HfBe7 (P-6m2) / PBEsol (remark: doubtful: the cell and its end members may not have kept one structure) / energy of mixing from Be and Hf in the P63/mmc structure: 282.3 meV/atom